{"compound": "a-In–Ga–Zn–O with cation ratio In:Ga:Zn = 2:1:1", "system": "Zn atom (bonded to 4 O; 3.98 Å from the defect) at an O vacancy (charge 0; the missing O was bonded to 2 Ga and 1 Zn; nearest metals Ga at 1.4 Å, Ga at 1.5 Å, Zn at 2.1 Å, Ga at 2.8 Å and Ga at 3.7 Å)", "method": "HSE06 on r2SCAN geometries", "remark": "such values missed their lab check; a learned potential made the glass", "nuclear quadrupole coupling constant C_Q of ⁶⁷Zn [MHz]": 29.5}
{"compound": "bare W(110) surface", "system": "surface W atom (bonded to 10 W, and to C of the adsorbate; level with the adsorbate-free surface's top heavy atom; one of 2 alike) beside the adsorbed product of the step AlMe3 → AlMe2* + Me*, adsorbed at an areal density of 0.88/nm²", "method": "RPBE ΔSCF on r2SCAN+rVV10 geometries", "remark": "its lab check passed, but had no case like this; the product may have lower forms", "W 4f7/2 core-level binding energy relative to EF (calibrated against one experimental peak) [eV]": 31.21, "ΔBE(W 4f7/2) vs. the substrate peak [eV]": -0.18}
{"compound": "adsorbed CH3CH2O on Ir(111) with preadsorbed F at 11.6 atoms/nm²", "system": "lateral cell area: 1.03 nm²", "method": "rev-vdW-DF2", "remark": "this method missed its lab check on clean surfaces", "formation energy relative to CH4(g), H2O(g) and H2(g) [eV]": 0.68, "weakening of adsorption relative to the clean surface (positive if weaker) [eV]": -0.80}
{"compound": "Gd-doped layered hexagonal GaN (16.7% of cation sites, layers held flat)", "system": "εxx = εyy = -1% referred to the wurtzite phase's (0001) plane, one SQS realization, Ga40Gd8N48", "method": "HSE06 on r2SCAN+rVV10 geometries", "remark": "this method missed its lab check; 4f levels left out", "calculated band gap (counting any defect levels) [eV]": 2.8}